{"formula": "Si-Si bond cleavage in SiH(SiH3)(OH)-SiH3 (a cluster model of silicon) by H3PO4 in aqueous solution", "case": "3 additional explicit water molecules, 1 M etchant, direct pathway without adduct formation", "xc": "ωB97M-V/C-PCM//B3LYP-D4", "remark": "this method missed its lab check", "Δ‡G at 25 °C (greatest increase from the reactants or any preceding local minimum) [kJ/mol]": 112.9, "log10 of the pseudo-first-order Eyring rate constant per bond in s⁻¹ at 25 °C and 1 mol/L etchant": -7.0}